DFT results

Au5Ge (space group C2/m), on the lattice of Pt5Ge by DFT (r2SCAN) → calculated E_gap 0.00 eV
VGe2 (space group I4/mmm) by PET-OMAD-S (machine-learned potential) → bulk modulus B 139 GPa
HfV2N (space group Cmmm) by SevenNet-l3i5 (machine-learned potential) → cell volume per atom 13.3 Å³/atom
TiAgB (space group P-3m1) by DFT (r2SCAN) → cell volume per atom 13.2 Å³/atom
MgY2Ni4Si3 (space group P-4m2), +1% biaxial strain in the (110) plane by DFT-PBEsol → N(E) within ~0.2 eV of EF 0.671 states/eV per atom, E(ε) − E(0) 1.842 meV per atom, average in-plane stress (σxx + σyy)/2 (tensile > 0) 1.942 GPa
CoNi7Si2 (space group I4/mmm) by DFT-PBEsol (remark: not the ground state) → magnetic moment 0.31 μB/atom
BaRhRuSn2 (space group P4/nmm) by SevenNet-l3i5 (machine-learned potential) → cell volume per atom 23.7 Å³/atom
Ru4Cu5Al3 (space group P3m1) by PBEsol+DMFT → largest persistent d-electron local moment in the paramagnet 0.296 μB, largest instantaneous d-electron local moment 1.606 μB, QP mass enhancement 1.198
HfV2WO10 (space group P4), at 10 GPa by DFT (r2SCAN) → strong optical absorption onset E_onset at 10 μm⁻¹ 3.430 eV, 589 nm refractive index 2.722, optical extinction coefficient at a wavelength of 589 nm 0.068, 193 nm refractive index 1.954
H4GeNCl3 (space group R3) by r²SCAN+D3(BJ) → cell volume per atom 17.5 Å³/atom
MgMoN2 (space group P63/mmc) by rSCAN → calculated E_gap 0.84 eV
CdHfO3 (space group R-3) by DFT (LDA) (remark: doubtful: it includes the strain energy of another functional's geometry) → E_form -2.99 eV atom⁻¹